| Crystal | Case | Method | Remark | Result |
|---|---|---|---|---|
| O vacancy with 2 added H atoms near the amorphous Al2O3/amorphous InGaZnO4 interface | 0.4 Å into the a-Al2O3 from interface 2 | HISS | one site in one model; one charge is only metastable; the same calculation in HSE06 missed its lab check | ε(+2/+1) − E_VBM, a-InGaZnO4 6.19 eV; ε(+2/0) − E_VBM, a-InGaZnO4 4.37 eV |
| V_O–Se complex near the a-SiO2/a-InGaZnO4 interface, model 2 | 1.2 Å into the a-InGaZnO4 from interface 1 | HISS | one site in one model; a metastable level in HSE06; the glass itself may hold the carrier; includes a wider rearrangement of the stack; its depth differs with its charge; the same calculation in HSE06 missed its lab check | ε(+2/+1) − E_VBM, a-InGaZnO4 2.61 eV |
| interstitial oxygen near the interface between amorphous HfO2 and the underlying amorphous InGaZnO4 | depth of 1.4 Å in amorphous InGaZnO4 from interface 1, 1 O neighbor(s) in charge state +2, 1 Ga and 3 Zn neighbor(s) in charge state -2 | HSE | one site in one model; a metastable level; the glass itself may hold the carrier; includes a wider rearrangement of the stack; the defect moves or rebonds away from this site; not converged with the cell's size; this method missed its lab check | ε(+2/+1) − E_VBM, a-InGaZnO4 1.86 eV; E_CBM(a-InGaZnO4) − ε(+2/+1) 0.76 eV; ε(+2/+1) − E_VBM, a-HfO2 1.60 eV; E_CBM(a-HfO2) − ε(+2/+1) 3.95 eV |